DFT results

| compound | symmetry | functional | result |
|---|---|---|---|
| SrNbSi2O7 | C2 | r²SCAN | valence-band effective DOS at 300 K 1.3e+21 cm^-3 |
| Zn2Mn3O8 | P63mc | r²SCAN+U | valence-band effective DOS at 300 K 1.8e+20 cm^-3; splitting between the top valence band and the next same-spin band 0.00 eV; magnitude of the VBM offset between spin channels 0.16 eV |
| Fe4O5F3 | P-1 | r²SCAN+U | valence-band effective DOS at 300 K 1.3e+20 cm^-3; splitting between the top valence band and the next same-spin band 0.16 eV; magnitude of the VBM offset between spin channels 0.12 eV |
| La15GdO24 | C2 | r²SCAN | valence-band effective DOS at 300 K 2.2e+20 cm^-3; splitting between the top valence band and the next same-spin band 0.01 eV; magnitude of the VBM offset between spin channels 0.01 eV |